{"compound": "W3Fe5", "space_group": "P4/mmm, no. 123", "system": "at 1.5 GPa", "method": "WC", "magnetization M [μ_B/atom]": 1.15}